Simulation summary

hexagonal Mg4NiPdAl2 in P-6m2, 1 + 1 superlattice / r2SCAN-L (remark: doubtful: it includes the strain energy of another functional's geometry) / E_form -0.35 eV/atom
HfInN2 in P4/mmm, 3 + 3 superlattice / PET-OMat-S (machine-learned potential) / E_form -0.74 eV/atom
Eu2Li2Te2HF in P-4m2, 1 + 1 superlattice / PBEsol / E_form -1.66 eV/atom
cubic LiNbFeSn in F-43m / RPA@r2SCAN / E_form -0.28 eV/atom
monoclinic Zr2TiSnS2Se6 in Cm, 1 + 1 superlattice / BEEF-vdW (remark: doubtful: it includes the strain energy of another functional's geometry) / E_form -1.03 eV/atom
cubic Y3ZnN in Pm-3m / rSCAN (remark: doubtful: it includes the strain energy of another functional's geometry) / E_form -0.97 eV/atom
monoclinic Ag2ScAlO4 in P2/m, 3 + 3 superlattice / MACE-MPA-0 (machine-learned potential) / E_form -2.22 eV/atom
orthorhombic ordered Mo0.5W0.5IrCo2 in Amm2, 1 + 1 superlattice / MACE-MPA-0 (machine-learned potential) / E_form -0.14 eV/atom
CoVSe3 in P21/m / PBEsol / E_form -0.58 eV/atom
orthorhombic Sr2LiAgIn4Sn2 in Aem2, 2 + 2 superlattice / r2SCAN+SOC / E_form -0.47 eV/atom
tetragonal Ca2ZrSiO6 in P4/mmm, 1 + 1 superlattice / PBEsol / E_form -3.00 eV/atom
PbSiGe6C2 in Imm2, 1 + 1 superlattice / rSCAN (remark: doubtful: it includes the strain energy of another functional's geometry) / E_form 0.49 eV/atom
Ti2Ni2SiGe in P21/m, 2 + 2 superlattice / PET-OMat-S (machine-learned potential) / E_form -0.74 eV/atom
orthorhombic HfSn2 in Cmcm / rMS-RPBEl (remark: doubtful: it includes the strain energy of another functional's geometry) / E_form -0.29 eV/atom
TaWRh4Ni2 in Cm, 2 + 2 superlattice / PET-OMat-S (machine-learned potential) / E_form -0.37 eV/atom
LaPtCuZn2 in P4/nmm / mBEEF (remark: doubtful: it includes the strain energy of another functional's geometry) / E_form -0.61 eV/atom
Y6Ga2CN in P4/mmm, 2 + 2 superlattice / r2SCAN / E_form -0.91 eV/atom
tetragonal W8CoNi in P4/m, 1 + 1 superlattice / optPBE-vdW (remark: doubtful: it includes the strain energy of another functional's geometry) / E_form 0.21 eV/atom
ZrScCu2Si2 in P21/m, 1 + 1 superlattice / TM (remark: doubtful: it includes the strain energy of another functional's geometry) / E_form -0.74 eV/atom
trigonal Ag4Au2InSn in P3m1, 2 + 2 superlattice / PBEsol+D3(BJ) (remark: doubtful: it includes the strain energy of another functional's geometry) / E_form 0.05 eV/atom
rhombohedral ordered Zn0.5Cd0.5TiO3 in R3, 2 + 2 superlattice / WC (remark: doubtful: it includes the strain energy of another functional's geometry) / E_form -2.48 eV/atom
Sc2GeTe in R-3m / RPA@r2SCAN / E_form -1.12 eV/atom
TiNbMoRu4Ag in P4/mmm, 1 + 1 superlattice / r2SCAN / E_form -0.13 eV/atom
Sc4Ir2CoNi in R-3m, 2 + 2 superlattice / PBEsol / E_form -0.74 eV/atom
TiPdAu in Cmme, 2 + 2 superlattice / SevenNet-0 (machine-learned potential) / E_form -0.55 eV/atom
YZn2AlGa in Pma2, 2 + 2 superlattice / r2SCAN / E_form -0.47 eV/atom
tetragonal In4PN2Sb in I-4 / PBEsol / E_form 0.06 eV/atom
hexagonal Mo4AlRuN2 in P-6m2, 1 + 1 superlattice / PET-MAD-S 1.6 (machine-learned potential) / E_form -0.29 eV/atom
orthorhombic ordered LaNiSnSi0.5Ge0.5 in Amm2, 1 + 1 superlattice / revTPSS (remark: doubtful: it includes the strain energy of another functional's geometry) / E_form -0.80 eV/atom
tetragonal ordered RuCoCuAl0.5Ga0.5 in P4mm, 1 + 1 superlattice / r2SCAN (remark: doubtful) / E_form -0.01 eV/atom
tetragonal AgPN2 in I-42d / HSE06 (remark: doubtful: two programs disagree under PBEsol) / E_form -0.17 eV/atom
monoclinic AgCuGa2Se2Te2 in C2 / HSE06 / E_form -0.49 eV/atom